Calculated properties

Within r2SCAN meta-GGA, Hf<sub>3</sub>Ta<sub>2</sub>CP<sub>3</sub> (space group P6<sub>3</sub>/mcm) is found to have a net magnetic moment μ of 0.0 Bohr magnetons per atom.

Within r2SCAN meta-GGA, Tm<sub>2</sub>S<sub>3</sub> (space group R-3) (remark: 4f moments left out) is found to have a net magnetic moment μ of 0.0 Bohr magnetons per atom.

Y3Ni4Si4 (space group Immm) was studied in r2SCAN meta-GGA, where its net magnetic moment μ equals 0.0 Bohr magnetons per atom.

Within r2SCAN meta-GGA, Co<sub>3</sub>H (space group Immm) is found to have a net magnetic moment μ of 1.3 Bohr magnetons per atom.

CaCo<sub>5</sub> (space group P6/mmm) was studied in GGA-PBE, where its net magnetic moment μ equals 1.3 Bohr magnetons per atom.

Li2CaGeO4 (space group Pmn21) was studied in GGA-PBE, where its net magnetic moment μ equals 0.0 Bohr magnetons per atom.

Within HSE06+D3, Li<sub>4</sub>NbSe<sub>2</sub>Br<sub>3</sub> (space group P-6m2) is found to have a net magnetic moment μ of 0.0 Bohr magnetons per atom.

Within GGA-PBE, Dy<sub>2</sub>CBr<sub>2</sub> (space group P-3m1) (remark: 4f moments left out) is found to have a net magnetic moment μ of 0.0 Bohr magnetons per atom.

La2HgGe2 (space group P4/mbm) was studied in r2SCAN meta-GGA, where its net magnetic moment μ equals 0.0 Bohr magnetons per atom.

Within r2SCAN meta-GGA, LiAg<sub>2</sub>AlF<sub>6</sub> (space group Fm-3m) is found to have a net magnetic moment μ of 0.0 Bohr magnetons per atom.

Ba<sub>3</sub>Gd<sub>2</sub>Co<sub>2</sub>O<sub>10</sub> (space group P321) was studied in r2SCAN meta-GGA, where its net magnetic moment μ equals 0.0 Bohr magnetons per atom.

Y3Ag3Ga8 (space group Immm) was studied in r2SCAN meta-GGA, where its net magnetic moment μ equals 0.0 Bohr magnetons per atom.

Within GGA-PBE, La<sub>2</sub>MnGaO<sub>6</sub> (space group P2<sub>1</sub>/c) is found to have a net magnetic moment μ of 0.0 Bohr magnetons per atom.

ThCo<sub>2</sub>B<sub>2</sub> (space group Fddd) was studied in r2SCAN meta-GGA, where its net magnetic moment μ equals 0.0 Bohr magnetons per atom.

CaTiTeO<sub>6</sub> (space group Pc) was studied in r2SCAN meta-GGA, where its net magnetic moment μ equals 0.0 Bohr magnetons per atom.

Within GGA-PBE, MgC<sub>2</sub>O<sub>4</sub> (space group P2<sub>1</sub>/c) is found to have a net magnetic moment μ of 0.0 Bohr magnetons per atom.

Within r2SCAN+rVV10, Cd<sub>2</sub>SnS<sub>4</sub> (space group Imma) is found to have a net magnetic moment μ of 0.0 Bohr magnetons per atom.

LiBaRhF<sub>6</sub> (space group F-43m) was studied in r2SCAN meta-GGA, where its net magnetic moment μ equals 0.0 Bohr magnetons per atom.

Within r2SCAN+rVV10, CsSr<sub>2</sub>Cl<sub>5</sub> (space group I4/mcm) is found to have a net magnetic moment μ of 0.0 Bohr magnetons per atom.

Within r2SCAN meta-GGA, Os<sub>4</sub>Be<sub>2</sub>Si<sub>3</sub> (space group Cmmm) is found to have a net magnetic moment μ of 0.0 Bohr magnetons per atom.

Within r2SCAN+U, Cs2FeO4 (space group Pnma) (remark: the magnetic order is undecided) is found to have a net magnetic moment μ of 0.0 Bohr magnetons per atom.

Within rev-vdW-DF2, 2H-WSe<sub>2</sub> is found to have a net magnetic moment μ of 0.0 Bohr magnetons per atom.

Within r2SCAN meta-GGA, Pt5InP (space group P4/mmm) is found to have a net magnetic moment μ of 0.0 Bohr magnetons per atom.

LuMoO<sub>4</sub>(OH) (space group C2/c) was studied in r2SCAN meta-GGA, where its net magnetic moment μ equals 0.0 Bohr magnetons per atom.